{"compound": "monoclinic K2Au2ThTe4", "space_group": "C2/m, #12", "method": "r2SCAN+rVV10", "energy separation between the two highest valence bands [eV]": 0.39}
{"compound": "B27-TiB", "method": "r2SCAN", "bulk elastic modulus [GPa]": 216}
{"compound": "tetragonal Sc2FeAl", "space_group": "P4/mmm, #123", "method": "r2SCAN", "PDOS(E_F) of scandium 3d orbitals per eV per atom of Sc": 0.54, "PDOS(E_F) of iron 3d orbitals per eV per atom of Fe": 1.42, "PDOS(E_F) of aluminum 3p orbitals per eV per atom of Al": 0.26}
{"compound": "triclinic C21H24O8S2", "space_group": "P1, #1", "method": "r2SCAN+rVV10", "energy separation between the two highest valence bands [eV]": 0.08}
{"compound": "Mg2Cd2TeSe3", "space_group": "C2", "method": "r2SCAN+rVV10", "bulk elastic modulus [GPa]": 49}
{"compound": "NbFeRuIr", "space_group": "Pmmm", "system": "193Ir Mössbauer spectrum", "method": "r2SCAN", "Ir Mössbauer isomer shift with respect to iridium metal [mm/s]": 1.20}
{"compound": "cubic Zn16Al13", "space_group": "I-43m, #217", "method": "r2SCAN", "reflectivity at 450 nm [%]": 89, "reflectivity at 550 nm [%]": 89, "reflectivity at 633 nm [%]": 88, "reflectivity at 650 nm [%]": 88}
{"compound": "orthorhombic TmNiSi2", "space_group": "Cmcm, #63", "method": "r2SCAN", "avg. Im ε_inter for λ from 800 to 2500 nm": 22}
{"compound": "orthorhombic Na2PbAt4", "space_group": "Cmmm, #65", "method": "r2SCAN+rVV10 shifted to the HSE06 gap", "refractive index n_a at 589 nm": 2.50, "refractive index at 589 nm for light polarized along b": 2.49, "real part of the refractive index for E ∥ c at 589 nm": 2.51}
{"compound": "monoclinic Co8O2(AsO6)(AsO4)2", "space_group": "C2/m, #12", "method": "r2SCAN+U", "net magnetization [μB/atom]": 0.0}
{"compound": "C14 ScFe2", "space_group": "P63/mmc", "method": "r2SCAN", "ρλ along the worst axis [×10⁻¹⁶ Ω m²]": 19.9, "transport spin polarization [%]": 35}
{"compound": "monoclinic Zn3TeO6", "space_group": "P21/c, #14", "method": "r2SCAN shifted to the HSE06 gap", "589 nm index of refraction with vibration direction nearly normal to (001)": 2.03, "index of refraction at 589 nm along a principal axis tilted 7° from a": 2.04, "refractive index at 589 nm for light polarized along b": 2.04}